DFT results

Calculations on Mn1 O6 Sn1 Ti2 (No. 146) (+1% biaxial strain in the (0001) plane) with CHGNet 0.3.0 (machine-learned potential) yield an energy relative to the unstrained cell of 1.814 meV/atom and a mean in-plane stress, positive in tension of 2.299 GPa.